DFT results

Within r2SCAN, NiPt6Zn2 intermetallic (I4/mmm) is found to have a bulk modulus of 230 GPa.
Within r2SCAN, Hf4C2S3 (R3m) is found to have a formation energy of -1.43 eV/atom.